Simulation summary

formula; space group; theory; result; measured
Co2Fe3; R-3m, No. 166; r2SCAN; "largest local moment 3.05 μ_B; spontaneous magnetization 2.44 T; absolute spin polarisation at the Fermi level 48 %; E(lowest non-FM order) − E(FM) 163 meV per magnetic atom"; Co0.4Fe0.6 (alloy): saturation magnetisation 2.45 T (film, electrodeposited with boron reducer, as deposited)
MgPuO2(OH)4·2H2O; I4, No. 79; HSE06; "calculated minimum direct band gap 3.53 eV; mass per unit volume 4.39 g cm⁻³"; -
H2Si2CO3; P21, No. 4; HSE06; ΔEf -1.74 eV atom⁻¹; -
Ni5Fe4Ge3; I-4m2, No. 119; PBEsol; magnetic moment 0.86 μB/atom; -
ordered K0.5Li0.5IrTe2; P-3m1, No. 164; r2SCAN; ΔEf -0.63 eV atom⁻¹; -
ThYTeBr5; Pm, No. 6; rev-vdW-DF2; "mass per unit volume 5.84 g cm⁻³; formation energy ΔEcp relative to the most competing phases 55 meV atom⁻¹"; -
Mg3TeSeS; Cc, No. 9; r2SCAN; volume 27.2 Å3/atom; -
Cd4Sr; I4/mmm, No. 139; r2SCAN; magnetic moment 0.00 μB/atom; -